Computed values

- HfCp(NMe2)3 adsorbed on GaN(0001), with NH2 on three in four of the top Ga atoms and NH3 on the rest, undissociated, 0.95 molecules/nm²: rev-vdW-DF2//r²SCAN+rVV10 (remark: not checked against measurements; the slab has an unscreened polarization field) adsorption energy (negative if bound) -0.64 eV
- Si₃H₈ on the Si-terminated (112) surface of tetragonal MoSi₂ bearing 4.0 N(CH₃)₂ species per nm², 1.24 nm² surface supercell: r²SCAN+rVV10//rev-vdW-DF2 (remark: the same calculation in rev-vdW-DF2 missed its lab check on clean surfaces) adsorption energy (negative if bound) -0.47 eV, change in adsorption energy from the clean surface (positive if weaker) 0.05 eV
- MoCl₅ on the (111) face of fluorinated bixbyite Y₂O₃ with 3.1 bridging F/nm², undissociated, 0.52 molecules/nm²: ωB97M-V//r²SCAN+rVV10 (remark: not checked against measurements) adsorption energy (negative if bound) -3.48 eV
- N₂ on the bare GaAs(110) surface, undissociated, 0.74 molecules/nm²: HSE06-D3//r²SCAN+rVV10 (remark: the same calculation in r2SCAN+rVV10 missed its lab check) adsorption energy (negative if bound) -0.21 eV
- SiH2I2 adsorbed on Si-terminated tetragonal WSi2(112) precovered with 12.9 O per nm², 1.24 nm² cell: RPBE//rev-vdW-DF2 (remark: the same calculation in rev-vdW-DF2 missed its lab check on clean surfaces; the surface itself rearranges; it may split as it lands; may include a further rebuilding of the surface) adsorption energy (negative if bound) 0.32 eV
- SiH₂I₂ on bare wurtzite-structured ZnO(101̄0), undissociated, 0.75 molecules/nm²: RPBE-D3//r²SCAN+rVV10 (remark: not checked against measurements; at best metastable, as a reacted form is lower in r2SCAN+rVV10) adsorption energy (negative if bound) -0.97 eV
- OH adsorbed on AlN(10-10), with one OH on each top Al and one H on each top N, coverage 1.08 per nm², intact: rev-vdW-DF2//r²SCAN+rVV10 (remark: not checked against measurements; the surface is metastable, as it has a lower form; at best metastable, as a reacted form is lower in r2SCAN+rVV10; a bond of the surface opens) adsorption energy (negative if bound) -0.75 eV
- Rh(EtCp)(cod) adsorbed on Rh(111) precovered with 7.6 O per nm², 1.57 nm² cell, cod: 1,5-cyclooctadiene: RPBE//rev-vdW-DF2 (remark: the same calculation in rev-vdW-DF2 missed its lab check on clean surfaces; includes a transfer of charge that depends on the cell, and is probably overstated; the layer has a lower arrangement that the search missed; the search may have missed a lower arrangement of the layer) adsorption energy (negative if bound) 0.10 eV
- HCOOH on Ir(100): RPBE//rev-vdW-DF2 (remark: the same calculation in rev-vdW-DF2 missed its lab check) adsorption energy (negative if bound) -0.20 eV, formation energy (against H2O(g), CH4(g) and H2(g)) 1.94 eV
- adsorbed HCOOH on Ru(101̄5) bearing 1.2 preadsorbed 2,4-dimethylpentadienyl (dmpd) groups per nm², 1.69 nm² cell, dmpd: 2,4-dimethylpentadienyl: rev-vdW-DF2 (remark: this method missed its lab check on clean surfaces) adsorption energy (negative if bound) -1.23 eV
- SiH2(NEt2)2 adsorbed on hydroxylated bixbyite In2O3(111), with 3.4 bridging OH per nm², coverage 0.56 per nm², intact: ωB97M-V//r²SCAN+rVV10 (remark: not checked against measurements; at best metastable, as a reacted form is lower in r2SCAN+rVV10; a bond of the surface opens) adsorption energy (negative if bound) -1.71 eV
- HBr adsorbed on Al/Sc-terminated Al3Sc(111) precovered with 8.6 Br per nm², 1.16 nm² cell: RPBE//rev-vdW-DF2 (remark: the same calculation in rev-vdW-DF2 missed its lab check on clean surfaces) adsorption energy (negative if bound) 0.08 eV
- adsorbed Al(CH₃)₂Cl on iPr-dad-precovered (1.2 nm⁻²) Al/Ni-terminated NiAl(110), 1.64 nm² cell, iPr-dad: 1,4-diisopropyl-1,4-diazabutadiene: rev-vdW-DF2 (remark: this method missed its lab check on clean surfaces) adsorption energy (negative if bound) -1.38 eV
- CoCp(CO)2 adsorbed on fluorinated monoclinic ZrO2(-111), with 18.0 F per nm², undissociated, 0.75 molecules/nm²: rev-vdW-DF2//r²SCAN+rVV10 (remark: not checked against measurements; the surface is metastable, as it has a lower form; a bond of the surface opens) adsorption energy (negative if bound) -0.70 eV
- SiH₂I₂ on the Sc/Si-terminated ScSi(010) surface (c < a < b setting): optB88-vdW//rev-vdW-DF2 (remark: the same calculation in rev-vdW-DF2 missed its lab check; an adsorbate has partly split; some starts fell apart, so it may be short-lived) adsorption energy (negative if bound) -3.42 eV, formation energy (against HI(g), SiH4(g) and H2(g)) -4.79 eV
- H₂O adsorbed on (110)-oriented, Al/Rh-terminated RhAl after prior adsorption of 3.0 AlCl per nm², 1.01 nm² surface supercell: RPBE//rev-vdW-DF2 (remark: the same calculation in rev-vdW-DF2 missed its lab check on clean surfaces; the search may have missed a lower arrangement of the layer) adsorption energy (negative if bound) -0.22 eV, change in adsorption energy from the clean surface (positive if weaker) -0.05 eV
- Si₃H₈ on Si-terminated NbSi₂(101̄2) with 3.9 preadsorbed N(CH₃)₂ per nm², 1.53 nm² surface supercell: optB88-vdW//rev-vdW-DF2 (remark: the same calculation in rev-vdW-DF2 missed its lab check on clean surfaces; an adsorbed state may be short-lived; it may split as it lands) adsorption energy (negative if bound) -0.60 eV
- N2 adsorbed on bare In0.5Ga0.5As(110), coverage 0.69 per nm², intact: ωB97M-V//r²SCAN+rVV10 (remark: the same calculation in r2SCAN+rVV10 missed its lab check; the alloy is an ordered stand-in) adsorption energy (negative if bound) -0.22 eV
- CH3C(CH2)NH2 adsorbed on Co/Si-terminated CoSi2(110): optB88-vdW//rev-vdW-DF2 (remark: the same calculation in rev-vdW-DF2 missed its lab check) adsorption energy (negative if bound) -1.74 eV, formation energy (against CH4(g), NH3(g) and H2(g)) 1.48 eV
- CH₃ adsorbed on (100)-oriented, Co/Si-terminated CoSi after prior adsorption of 3.4 CH₂CHCH₂ per nm², 1.17 nm² surface supercell: rev-vdW-DF2 (remark: this method missed its lab check on clean surfaces) adsorption energy (negative if bound) -1.80 eV, change in adsorption energy from the clean surface (positive if weaker) 0.49 eV
- HI/I-covered γ-TiAl(110) (Al-terminated, 7.3 I/nm²), 1.37 nm² surface supercell: r²SCAN+rVV10//rev-vdW-DF2 (remark: the same calculation in rev-vdW-DF2 missed its lab check on clean surfaces; the surface itself rearranges; the layer rearranges into a lower form than its reference; the layer has a lower arrangement that the search missed; the search may have missed a lower arrangement of the layer; may include a further rebuilding of the surface; the slab's lower magnetic state isn't used) adsorption energy (negative if bound) -0.32 eV, change in adsorption energy from the clean surface (positive if weaker) -0.04 eV
- AlCl₂I on aluminum-terminated D0₂₃-structured ZrAl₃(110): optB88-vdW//rev-vdW-DF2 (remark: the same calculation in rev-vdW-DF2 missed its lab check) adsorption energy (negative if bound) -2.32 eV, formation energy (against Al(s), HCl(g), HI(g) and H2(g)) -5.48 eV
- MoO₂Cl₂ adsorbed on Cl-terminated Ge(111), with one Cl on each top Ge atom, undissociated, 0.80 molecules/nm²: ωB97M-V//r²SCAN+rVV10 (remark: not checked against measurements) adsorption energy (negative if bound) -0.32 eV
- SiCl₂ adsorbed on H-terminated Si(111), with one H on each top Si atom, undissociated, 0.87 molecules/nm²: rev-vdW-DF2//r²SCAN+rVV10 (remark: not checked against measurements) adsorption energy (negative if bound) -0.39 eV
- RuO4 adsorbed on bare Al(111), coverage 0.91 per nm², intact: vdW-DF2 (remark: the same calculation in r2SCAN+rVV10 missed its lab check; the slab relaxes otherwise than in r2SCAN+rVV10; at best metastable, as a reacted form is lower in r2SCAN+rVV10) adsorption energy (negative if bound) -5.39 eV
- WF₆ adsorbate on a bare m-WO₃(001) slab, undissociated, 0.92 molecules/nm²: RPBE-D3//r²SCAN+rVV10 (remark: not checked against measurements) adsorption energy (negative if bound) -0.49 eV
- SiHCl3 adsorbed on Ru/Si-terminated CsCl-type RuSi(110) precovered with 12.3 O per nm², 0.97 nm² cell: RPBE//rev-vdW-DF2 (remark: the same calculation in rev-vdW-DF2 missed its lab check on clean surfaces; the surface itself rearranges; the layer rearranges into a lower form than its reference; the layer has a lower arrangement that the search missed; the search may have missed a lower arrangement of the layer; may include a further rebuilding of the surface) adsorption energy (negative if bound) 0.25 eV
- CoCl₂ adsorbed on (110)-oriented, Al/Co-terminated CoAl after prior adsorption of 5.5 C₂H₅ per nm², 0.91 nm² surface supercell: optB88-vdW//rev-vdW-DF2 (remark: the same calculation in rev-vdW-DF2 missed its lab check on clean surfaces; the layer rearranges into a higher form than its reference, and a lower one may exist; the search may have missed a lower arrangement of the layer) adsorption energy (negative if bound) -1.90 eV
- MoH2Cp2 adsorbed on Mo(110) precovered with 11.4 O per nm², 1.75 nm² surface supercell: r²SCAN+rVV10//rev-vdW-DF2 (remark: the same calculation in rev-vdW-DF2 missed its lab check on clean surfaces; an adsorbate's ring lies on the surface, and has nearly left its metal; the layer has a lower arrangement that the search missed) adsorption energy (negative if bound) -2.68 eV
- Si₂Cl₆ adsorbed on (111)-oriented, Ni/Si-terminated NiSi after prior adsorption of 6.9 CO per nm², 1.16 nm² surface supercell: rev-vdW-DF2 (remark: this method missed its lab check on clean surfaces; the surface itself rearranges) adsorption energy (negative if bound) -0.57 eV, change in adsorption energy from the clean surface (positive if weaker) -0.03 eV
- SiHCl3 adsorbed on Si-terminated IrSi(011) (axes b < a < c) precovered with 7.6 Cl per nm², 1.57 nm² cell: rev-vdW-DF2 (remark: this method missed its lab check on clean surfaces) adsorption energy (negative if bound) -0.32 eV, change in adsorption energy from the clean surface (positive if weaker) 0.16 eV
- CpH adsorbed on Ni-terminated δ-Ni2Si(100) (axes b < a < c) precovered with 15.3 Si per nm², 1.05 nm² surface supercell: optB88-vdW//rev-vdW-DF2 (remark: the same calculation in rev-vdW-DF2 missed its lab check on clean surfaces) adsorption energy (negative if bound) -1.35 eV, change in adsorption energy from the clean surface (positive if weaker) 0.71 eV